{"compound": "RbMnO2", "space_group": "I-42d", "method": "r2SCAN+rVV10", "maximum magnetic moment on an individual atom [μB]": 3.06, "saturation magnetization [T]": 0.00, "lowest energy among non-FM spin configurations, referenced to FM [meV per magnetic atom]": -15}
{"compound": "EuGaBO₄", "space_group": "P6₃", "method": "r2SCAN", "remark": "the magnetic order is undecided", "net magnetization [μB/atom]": 1.00}
{"compound": "MgCoFe₄O₈", "space_group": "C2/m", "method": "DFT (HSE06)", "E_g (HSE06 starting point for G₀W₀) [eV]": 2.29}
{"compound": "Fe₂NiGa", "space_group": "F-43m", "method": "r2SCAN", "elastic shear modulus [GPa]": 83, "Young's modulus (Y) [GPa]": 216}